DFT results

crystal; symmetry; theory; volume-specific absorption cross-section σ_abs/V of a small sphere in H₂O (400–700 nm) [μm²/μm³]; volume-specific absorption cross-section σ_abs/V of a small sphere in H₂O (700–1350 nm) [μm²/μm³]
Ca₃RhAg₂; Cmmm, #65; r2SCAN meta-GGA; 40; 4.5
ordered YGa₄.₅Al₀.₅; P4/mmm, #123; r2SCAN meta-GGA; 6.6; 1.9
La4Cu3Bi8; P-4m2; r2SCAN+rVV10; 14; 7.5
ScNbRh₆; Fm3̄m, #225; r2SCAN meta-GGA; 9.1; 3.0
Y2RuIrZn; Imm2; r2SCAN meta-GGA; 14; 5.4
rutile RhO₂; -; r2SCAN meta-GGA; 11; 12
Ta₅W₄Cr; P4/mmm, #123; r2SCAN meta-GGA; 13; 5.0
Pd₂AuBi; P4/mmm, #123; r2SCAN meta-GGA; 15; 4.6
RhPd₂Cu₉; P4/mmm, #123; r2SCAN meta-GGA; 18; 4.9
CaRh₃ZnGa; P6̄m2, #187; r2SCAN meta-GGA; 24; 4.0
Ti₄TaNi₅Sn₅; R3m, #160; r2SCAN meta-GGA; 9.8; 1.1
CaLaSeS; R3m; r2SCAN+rVV10; 11; 29
MgCu₄Al₃; P4/mmm, #123; r2SCAN meta-GGA; 8.7; 3.9
ZrTaSi₂As₂; P4mm, #99; r2SCAN meta-GGA; 7.4; 5.5
Ba4SrAg5; P4/mmm; r2SCAN meta-GGA; 20; 18
Sc3Ag; Immm; r2SCAN meta-GGA; 24; 7.3
Ba3InTe2O9; P-3m1; r2SCAN meta-GGA; 11; 5.8
YNb₂Ir₂; I4/mmm, #139; r2SCAN meta-GGA; 12; 6.7
WPd12Al3; P4/mmm; r2SCAN meta-GGA; 11; 3.1
YPd5P; P4/mmm; r2SCAN meta-GGA; 16; 3.2
MgHf₂Cu₆; P6/mmm, #191; r2SCAN meta-GGA; 20; 3.9
Ag₅S₂F; Cm, #8; r2SCAN meta-GGA; 12; 4.9
InAlSe2; I4/mcm; r2SCAN+rVV10; 9.2; 5.4
Nb₃CoAl₃Ge₂; P6̄2m, #189; r2SCAN meta-GGA; 14; 3.4
NiPdTe₃; Pm, #6; r2SCAN meta-GGA; 20; 3.9
Ba₃Au₄; Immm, #71; r2SCAN meta-GGA; 28; 8.6
La₂PtAl; Amm2, #38; r2SCAN meta-GGA; 23; 5.5
ordered Sc₂SbTe₀.₅Se₀.₅; P2/m, #10; r2SCAN meta-GGA; 14; 11
ordered Hf₀.₅Ti₀.₅Zn; P4/mmm, #123; r2SCAN meta-GGA; 17; 5.7
La₃Pt₇Au₂; R3̄m, #166; r2SCAN meta-GGA; 14; 4.5
Sr₂Y₂Sn₂O; I4/mmm, #139; r2SCAN meta-GGA; 17; 5.7
TaWMn4; F-43m; r2SCAN meta-GGA; 10; 3.1